First-principles data

With HSE06 on r2SCAN geometries, we obtain for an O atom (bonded to 2 In and 1 Zn; 2.25 Å from the defect) at an O vacancy holding one H (charge -1; as H on metal; the missing O was bonded to 3 In and 1 Zn; nearest metals In at 1.7 Å, Zn at 2.0 Å, In at 2.5 Å, In at 2.7 Å and In at 2.8 Å) in amorphous InGaZnO4 with a low mass density of 5.53 g cm⁻³ (remark: such values missed their lab check; a learned potential made the glass; it may ionize in a larger cell; metals trap two of the electrons, and in HSE06 such forms are almost never as stable as charge +1; the sign means little, as η is near 1) a ¹⁷O quadrupole coupling constant (C_Q) of -3.29 MHz.